Computed values

Cs$_3$NbF$_7$ in Cm / HSE06 / magnitude of the largest Nb magnetic moment within atomic spheres: 0.52 Bohr magnetons
SrCuHg2F8 in P-1 / HSE06 / magnitude of the largest Cu magnetic moment within atomic spheres: 0.81 Bohr magnetons
Na$_3$Tl$_2$RuO$_6$ in C2/m / HSE06 / magnitude of the largest Ru magnetic moment within atomic spheres: 0.88 Bohr magnetons
FeGaO$_3$ in P1 / HSE06 / magnitude of the largest Fe magnetic moment within atomic spheres: 3.95 Bohr magnetons / magnitude of the largest O magnetic moment within atomic spheres: 0.24 Bohr magnetons; vs measured: FeGaO3 (Pc2_1n, Pna21): ordered moment 4.5 μB (for Fe, Fe2 site)
NaUO$_2$Cl$_2$ in Amm2 / HSE06 / magnitude of the largest U magnetic moment within atomic spheres: 0.88 Bohr magnetons
Ba2PbYCu3O7 in Cm / HSE06 / magnitude of the largest Cu magnetic moment within atomic spheres: 0.67 Bohr magnetons
KAgFe$_2$Cl$_8$ in P$\bar{3}$m1 / HSE06 / magnitude of the largest Fe magnetic moment within atomic spheres: 3.91 Bohr magnetons / magnitude of the largest Cl magnetic moment within atomic spheres: 0.17 Bohr magnetons
K5V3Br12 in P-62m / HSE06 / magnitude of the largest V magnetic moment within atomic spheres: 2.37 Bohr magnetons
MnTeO2 in R-3m / HSE06 / magnitude of the largest Mn magnetic moment within atomic spheres: 4.14 Bohr magnetons
CePaSi$_2$O$_8$ in I$\bar{4}$m2 / HSE06 / magnitude of the largest Ce magnetic moment within atomic spheres: 0.93 Bohr magnetons
TlFe3F9 in Amm2 / HSE06 / magnitude of the largest Fe magnetic moment within atomic spheres: 4.06 Bohr magnetons / magnitude of the largest F magnetic moment within atomic spheres: 0.10 Bohr magnetons
CrAsO$_4$ in Imma / HSE06 / magnitude of the largest Cr magnetic moment within atomic spheres: 2.46 Bohr magnetons
NaLaNiWO6 in P21/m / HSE06 / magnitude of the largest Ni magnetic moment within atomic spheres: 1.72 Bohr magnetons
La6GeN4 in Cmcm / HSE06 / magnitude of the largest La magnetic moment within atomic spheres: 0.10 Bohr magnetons
TlS$_2$O$_6$F$_2$ in P$\bar{3}$ / HSE06 / magnitude of the largest Tl magnetic moment within atomic spheres: 0.30 Bohr magnetons
Rb$_3$NaV$_2$Br$_9$ in C2/m / HSE06 / magnitude of the largest V magnetic moment within atomic spheres: 2.49 Bohr magnetons
BiCo$_2$BP$_2$O$_{10}$ in P2$_1$/m / HSE06 / magnitude of the largest Co magnetic moment within atomic spheres: 2.65 Bohr magnetons
PbAcAg2F8 in P-1 / HSE06 / magnitude of the largest Ag magnetic moment within atomic spheres: 0.34 Bohr magnetons
Mo$_2$Br$_8$Cl in C2/m / HSE06 / magnitude of the largest Mo magnetic moment within atomic spheres: 1.22 Bohr magnetons
AcRuO$_4$Br in C2/m / HSE06 / magnitude of the largest Ru magnetic moment within atomic spheres: 0.79 Bohr magnetons / magnitude of the largest O magnetic moment within atomic spheres: 0.19 Bohr magnetons
Ni2GaGeO6 in R3 / HSE06 / magnitude of the largest Ni magnetic moment within atomic spheres: 1.68 Bohr magnetons / magnitude of the largest O magnetic moment within atomic spheres: 0.12 Bohr magnetons
Na$_2$AgCuBr$_6$ in P1 / HSE06 / magnitude of the largest Cu magnetic moment within atomic spheres: 0.52 Bohr magnetons / magnitude of the largest Ag magnetic moment within atomic spheres: 0.24 Bohr magnetons / magnitude of the largest Br magnetic moment within atomic spheres: 0.11 Bohr magnetons
KLiIrCl$_6$ in P$\bar{3}$1c / HSE06 / magnitude of the largest Ir magnetic moment within atomic spheres: 0.59 Bohr magnetons
InTi$_4$Se$_8$ in F$\bar{4}$3m / HSE06 / magnitude of the largest Ti magnetic moment within atomic spheres: 0.68 Bohr magnetons